Simulation summary

## Ga vacancy with added 3 H near the interface of Al2O3 on GaN(0001), in the GaN, 3.4 Å away from interface 1 with Al2O3, gallium face (0001)
r²SCAN results
remark: one site in one model; the defect moves or rebonds away from this site; includes a wider rearrangement of the stack; not checked against measurements
binding energy (positive if bound) relative to 3 separate atoms of interstitial H 5.1 Å into the GaN (Fermi level at the VBM of GaN): 2.85 eV
binding energy (positive if bound) relative to 3 separate atoms of interstitial H 5.1 Å into the GaN (Fermi level at mid-gap of GaN): 9.64 eV